Calculated properties

crystal, space group, functional, remark, mixing energy relative to AgAlO₂ and AuAlO₂ in the P63/mmc structure [meV/atom]
AgAuAl₂O₄, C2/m, revTPSS, doubtful: it includes the strain energy of another functional's geometry, -14.98